Simulation summary

* Cs2HgF4 in I4/mmm, no. 139: rev-vdW-DF2 cell volume per atom 23 Å³ per atom
* rock-salt BaO: r2SCAN+rVV10 cell volume per atom 21 Å³ per atom